{"compound": "4H-CSi", "space_group": "P6₃mc", "system": "interstitial ruthenium, 4H polytype, charge +1, spin 1/2, about Cs symmetry, nucleus: Ru with 6 Si at 2.14 to 2.63 Å and 6 C at 2.19 to 2.35 Å, part of the defect and with the most spin", "method": "HSE06", "remark": "transition-metal guests' couplings missed their lab check; the orbital term is left out, and may be large", "principal value of A(¹⁰¹Ru) closest to zero [MHz]": 2.91, "intermediate-magnitude principal value of the ¹⁰¹Ru hyperfine tensor [MHz]": 80.8, "¹⁰¹Ru A-tensor eigenvalue with the largest absolute value [MHz]": 82.0, "core-polarisation contribution to A_iso(Ru-101) [MHz]": 15.6}